{"compound": "low-density amorphous SiO2", "system": "one CO molecule, lowest-energy solute site in one amorphous cell, centred 3.34 Å from the nearest atom of the solute-free host, minimum solute–host separation r(C–O) = 3.10 Å", "method": "rev-vdW-DF2 on r2SCAN+rVV10 geometries", "remark": "not checked against measurements; the glass is a bond-switching model", "solution energy (relative to the free gas, negative if bound) [eV]": -0.27}
{"compound": "hydrogenated amorphous silicon carbonitride (a-SiCN:H, 39 at.% H, Si36N22C28H54 cell)", "system": "reaction Si-H + CH3OH → Si-OCH3 + H2 of one molecule with one Si-H bond, attack at Si bearing 2 H, 1 N and 1 C, leaving H attached to 1 Si, at one 1.5 Å bond selected for a low-energy TS", "method": "r2SCAN+rVV10", "remark": "the glass is a bond-switching model", "calculated band gap Eg at Γ of the pristine host (no molecule present) [eV]": 3.94, "calculated supercell band gap at Γ with the unreacted molecule nearby [eV]": 3.92, "calculated zone-centre energy gap of the cell at the reaction's saddle point [eV]": 3.88, "calculated HOMO–LUMO gap of the product cell at Γ [eV]": 3.94}